Computed values

[PBEsol] OH-terminated α-cristobalite SiO₂(101) with 4.9 single Si-OH groups per nm², band of the antisymmetric deformation of CH3 bonded to Si (6 modes per cell) at the reacting site before the step O-SiMe3* + AlMe3 → O-AlMe2* + SiMe4 (earlier: SiMe3(NMe2) binds at O-H and loses NMe2 as HNMe2), lateral cell size 1.6 nm² (remark: not checked against measurements; rough, from few k-points): infrared intensity (per cell, summed over both in-plane directions) = 6.3 km/mol